mBJ predicts that YMoN3 (P2_1/m, no. 11) has an effective mass of electrons of 0.84 m_e.

DFT-HSE06 gives Ca6HfSe2S6 (Fm-3m) an effective mass of electrons of 0.54 m_e.

HISS gives Pb2Sn2S3Te (P-1) (remark: doubtful) an effective mass of electrons of 0.13 m_e.

MGGAC gives MgSnAt4 (C2/m, no. 12) an effective mass of electrons of 0.33 m_e.

mBEEF gives a 2D sheet of Ge2O3 (R-3, no. 148) (thickness 1 layer) an effective mass of electrons of 0.62 m_e.

vdW-DF2 gives Sn2PtSe6 (P-31m) an effective mass of electrons of 0.48 m_e.

DFT (LDA) gives ZrGeSeTe3 (Cmc2_1, no. 36) an effective mass of electrons of 0.41 m_e.

DFT-r2SCAN gives Cd3Zn2Se2Te3 (Imm2, no. 44) an effective mass of electrons of 0.10 m_e.